AlGa4In3P8 (Pm), neutral Ga antisite on the In site (site 1 of 3), 32-atom cell, from the pure elements | PET-OMat-S+D3(BJ) (machine-learned potential) | defect formation energy -0.5 eV